{"formula": "4H-silicon carbide", "sg": "#186", "case": "oxygen in an interstitial position (O_i), 4H polytype, charge -1, spin 1/2, about Cs symmetry, nucleus: C with 4 Si at 1.86 to 1.87 Å, 1.86 Å from the atom with the most spin, mean of 2 alike", "xc": "DD-PBE0 on HSE06 geometries", "remark": "this charge is never the stable one; probably depends on the cell's size", "isotropic ¹³C hyperfine coupling a [MHz]": 31.3, "axial ¹³C hyperfine coupling b (A∥ = a + 2b) [MHz]": 0.81, "net spin on the atom (in its Voronoi cell) [electrons]": 0.027}